Computed values

chlorine-covered 2×1 silicon (001) surface, band of the antisymmetric Ge-H stretch of GeH3 bonded to Ge (2 modes per cell) at the reacting site after the step GeH4(g) + Cl* → GeH3* + HCl(g) (at a surface Ge atom next to Si), cell covering 2.4 square nanometres by rev-vdW-DF2 (remark: not checked against measurements; the product may have lower forms) => per-cell infrared absorption intensity for light polarized normal to the surface 0.7 km/mol
amorphous SiO₂ slab bearing 4.1 OH per square nanometer of surface, band of the bend of OH bonded to Si (the highest in wavenumber of 3 such; one mode per cell) at the reacting site before the step O-H* + SiMe3(NEt2) → O-SiMe2(NEt2)* + CH4, cell covering 1.5 square nanometres by rev-vdW-DF2 (remark: not checked against measurements; one small patch, and a learned potential made the glass) => per-cell infrared absorption intensity for light polarized normal to the surface 22 km/mol
hydroxyl-covered wurtzite-type ZnO(0001) with 5.6 bridged OH groups per nm², band of the bend of OH bonded to three Zn (the lower in wavenumber of 2 such; one mode per cell) at the reacting site before the step O-H* + HfCl4 → O-HfCl3* + HCl, cell covering 1.1 square nanometres by rev-vdW-DF2 (remark: not checked against measurements; the slab has an unscreened polarization field; less sure, as it couples to atoms that were held) => per-cell infrared absorption intensity for light polarized normal to the surface 0.0 km/mol
clean (111) surface of aluminum, band of the Si-Al stretch of Al bonded to two Al, C, N and Si (one mode per cell) at the reacting site after the step SiMe3* → SiMe2* + Me* (earlier: SiMe3(NMe2) dissociates at its bond to NMe2), cell covering 1.1 square nanometres by DFT (PBEsol) (remark: not checked against measurements; the product may have lower forms) => per-cell infrared absorption intensity for light polarized normal to the surface 0.1 km/mol
4H-SiC(0001):OH (1 OH per top Si), band of the Si-O stretch of OH bonded to Si (the higher in wavenumber of 2 such; one mode per cell) at the reacting site before the step O-H* + Hf(NMe2)4 → O-Hf(NMe2)3* + HNMe2, cell covering 1.0 square nanometres by rev-vdW-DF2 (remark: not checked against measurements; an idealized termination) => per-cell infrared absorption intensity for light polarized normal to the surface 200 km/mol
β-Si₃N₄(0001) (NH₂: 6.0 nm⁻², NH: 6.0 nm⁻²), band of the antisymmetric N-H stretch of weakly hydrogen-bonded NH2 bonded to Si (one mode per cell) at the reacting site after the step N-H* + Si(nPr)(OMe)3 → N-Si(nPr)(OMe)2* + MeOH, cell covering 1.5 square nanometres by DFT (PBEsol) (remark: not checked against measurements; the product may have lower forms) => per-cell infrared absorption intensity for light polarized normal to the surface 12 km/mol
hydroxylated m-HfO₂(-111) surface (OH coverage: 2.3 nm⁻² terminal, 2.3 nm⁻² bridging), band of the bend of CH bonded to two C and Ru (the 5th highest in wavenumber of 6 such; 2 modes per cell) at the reacting site after the step O-H* + RuCp2 → O-Ru(C5H5)* + CpH, cell covering 1.3 square nanometres by rev-vdW-DF2 (remark: not checked against measurements; the product may have lower forms) => per-cell infrared absorption intensity for light polarized normal to the surface 1.8 km/mol
clean (111) surface of iridium, band of the bend of CH bonded to two C and Ru (mixed with the C-C stretch of CH bonded to two C and Ru; twist of CH2 bonded to two C; the 2nd highest in wavenumber of 5 such; 4 modes per cell) at the reacting site after the step Ru(EtCp)2 → C14H17Ru* + H* (Ru(EtCp)2 dissociates at a C-H bond of an ethyl's CH3), cell covering 1.0 square nanometres by DFT (PBEsol) (remark: not checked against measurements; the product may have lower forms) => per-cell infrared absorption intensity for light polarized normal to the surface 0.8 km/mol
amorphous InGaZnO₄ slab bearing 6.9 OH per square nanometer of surface, band of the bend of OH bonded to two Zn (mixed with the Mo-O stretch of O bonded to Ga and Mo; one mode per cell) at the reacting site before the step O-H* + O-MoO2Cl* → (O)2MoO2* + HCl (earlier: MoO2Cl2 binds at O-H and loses Cl as HCl), cell covering 1.2 square nanometres by DFT (PBEsol) (remark: not checked against measurements; one small patch, and a learned potential made the glass; rough, from few k-points) => absolute IR intensity A per cell (E ∥ surface, both directions summed) 400 km/mol
clean (0001) surface of ruthenium, band of the rock of CH3 bonded to C (the 3rd highest in wavenumber of 4 such; 2 modes per cell) at the reacting site after the step AlMe2(OiPr) → AlMe(OiPr)* + Me*, cell covering 1.0 square nanometres by DFT (PBEsol) (remark: not checked against measurements; the product may have lower forms) => per-cell infrared absorption intensity for light polarized normal to the surface 1.5 km/mol
bare Rh(111), band of the rock of CH3 bonded to Al and Rh (the higher in wavenumber of 2 such; one mode per cell) at the reacting site after the step AlMe3 → AlMe2* + Me*, 1.0 nm² cell by DFT (PBEsol) (remark: not checked against measurements; the product may have lower forms) => per-cell infrared absorption intensity for light polarized normal to the surface 0.0 km/mol
bare Mo(110), band of the C-C stretch of CH3 bonded to C (mixed with the bend of CH bonded to two C and two Mo; C-C stretch of C bonded to three C and Mo; one mode per cell) at the reacting site after the step Pt(MeCp)Me3 → Pt(MeCp)Me2* + Me*, 1.1 nm² cell by rev-vdW-DF2 (remark: not checked against measurements; other bonds also changed, which the equation doesn't show; the product may have lower forms) => per-cell infrared absorption intensity for light polarized normal to the surface 0.3 km/mol